Crystal	Symmetry	Case	Theory	Remark	Result
SnPt2S2Se4	Cm	-	BEEF-vdW	doubtful: it relaxed to a cell whose proportions differ from the given one's by over 8%	computed direct band gap 1.295 eV
CaYSb	P4/nmm	-	r2SCAN	-	density ρ 4.613 g/cc; mean nearest-neighbour (NN) spacing 3.250 Å; cell parameter a 4.606 Å; c lattice constant 8.507 Å; average distance from the Y site to its 8 nearest neighbors 3.256 Å
IrRhZnGa	F-43m	+1.5% biaxial strain in the (110) plane	r2SCAN	-	density of electronic states g(E) within roughly 0.2 eV on either side of the Fermi level 0.243 states/eV per atom; average Fermi velocity 9.246 10⁵ m/s; strain energy per atom 7.041 meV atom⁻¹; average in-plane stress (tensile positive) 5.374 GPa
indium monoxide	I4/mmm	+2% biaxial strain in the (001) plane	PET-OMAD-S+D3(BJ) (machine-learned potential)	-	V/N 18 Å³ per atom
ScAgSSe	Cm	-2% biaxial strain in the (010) plane	PBEsol	-	computed band gap 0.5 eV
tetraarsenic triselenide	R-3m	-0.75% uniaxial strain along [1-100]	BEEF-vdW	-	V/N 25 Å³ per atom
HfV$_2$S$_4$	Imma	-	PBEsol	-	ΔH$_f$ -1.1 eV atom⁻¹
ScInN2	P3m1	-	PET-OMat-S (machine-learned potential)	-	Voigt–Reuss–Hill shear modulus 50.11 GPa; Young's modulus E in the Hill approximation 133.0 GPa; elastic tensor component C$_{11}$ 211.4 GPa; elastic tensor component C$_{12}$ 105.2 GPa; elastic tensor component C$_{13}$ 90.92 GPa; elastic tensor component C$_{33}$ 166.7 GPa
SrMg$_2$PtSn	Fmm2	-	r2SCAN	-	density of electronic states g(E) within roughly 0.4 eV on either side of the Fermi level 0.482 states/eV per atom
Ta$_2$MoSi	P4$_2$/mmc	-	LDA	-	density of electronic states g(E) within roughly 0.2 eV on either side of the Fermi level 0.469 states/eV per atom
HfNb2WO10	P4mm	-	LDA	doubtful: it includes the strain energy of another functional's geometry	ΔH$_f$ -2.9 eV atom⁻¹
MgHfIrAl	F-43m	-	SCAN	-	V/N 16 Å³ per atom
InAl$_2$N$_3$	P3m1	-3% uniaxial strain along [0001]	PBEsol	-	computed direct band gap 1.350 eV
GeSn$_3$O$_4$	Amm2	-	rVV10	-	V/N 18 Å³ per atom
ScRhTe	F-43m	+2.25% biaxial strain in the (001) plane, other dimensions held	LMBJ	-	computed direct band gap 0.763 eV
RuGe	R-3m	on the lattice of PtGe	r2SCAN	-	basal-plane ρλ 7.389 10⁻¹⁶ Ω m²; c-axis resistivity scaling figure of merit (ρ$_{0λ}$) 8.499 10⁻¹⁶ Ω m²
In$_2$Ga$_3$P$_3$Te$_3$	Pmm2	-	MACE-MPA-0 (machine-learned potential)	without LO-TO splitting	highest phonon wavenumber at q = 0 (without LO–TO splitting) 331 cm⁻¹
MoRu$_3$Al$_2$	Cmmm	-	PET-OMat-S (machine-learned potential)	-	V/N 14 Å³ per atom
CoWP$_2$	P6$_3$/mmc	-	PBEsol	-	V/N 13 Å³ per atom
CrMn2Ga	Fm-3m	+2.4% biaxial strain in the (001) plane	PET-OMat-S (machine-learned potential)	-	strain energy per atom 8.706 meV atom⁻¹; average in-plane stress (tensile positive) 4.600 GPa
V7Mo	I4/mmm	-	PET-OMat-S (machine-learned potential)	-	ΔH$_f$ 0.0 eV atom⁻¹
NiAs-type magnesium selenide	-	+1.5% biaxial strain in the (0001) plane	MS0	-	V/N 21 Å³ per atom
Sc$_2$AlF$_9$	P-3m1	-1.6% biaxial strain in the (0001) plane	LDA	-	V/N 14 Å³ per atom
TiVMoPt	F-43m	-	PBEsol	-	elastic tensor component C$_{44}$ 88.42 GPa; free-carrier plasma energy averaged over all directions 3.838 eV; directionally averaged resistivity–mean free path product 9.927 10⁻¹⁶ Ω m²; Poisson's ratio (Voigt–Reuss–Hill average) 0.324; speed of sound (longitudinal, polycrystalline) 5.619 km s⁻¹; polycrystalline shear wave velocity 2.869 km s⁻¹
huanzalaite (magnesium tungstate)	-	-1% biaxial strain in the (001) plane	PBEsol	-	strain energy per atom 1.786 meV atom⁻¹; average in-plane stress (tensile positive) -2.671 GPa
BeCu$_2$BrCl$_3$	Cm	-	PBEsol	-	ΔH$_f$ -0.8 eV atom⁻¹
Ba$_3$Ga$_2$O$_6$	I4/mmm	-	PBEsol	-	CBM effective mass 0.34 m0
Mn4TlAl	Cmmm	-	vdW-DF3-opt2	-	density of electronic states g(E) within roughly 0.2 eV on either side of the Fermi level 0.994 states/eV per atom
MoTi$_2$Al	Fm-3m	on the lattice of MoMn2Al	r2SCAN	without LO-TO splitting	highest phonon wavenumber at q = 0 (without LO–TO splitting) 388 cm⁻¹
YInAl$_2$N$_4$	I-4	+3% biaxial strain in the (001) plane	PET-OMAD-S+D3(BJ) (machine-learned potential)	-	strain energy per atom 6.864 meV atom⁻¹; average in-plane stress (tensile positive) 2.449 GPa
CoSnCl$_5$F	P1	-	PBEsol	-	speed of sound (longitudinal, polycrystalline) 3.977 km s⁻¹; polycrystalline shear wave velocity 2.348 km s⁻¹; θ$_D$ from elastic constants 281.4 K
Sc$_4$YAl$_3$N$_8$	R3m	-	HSE06	-	computed band gap 1.3 eV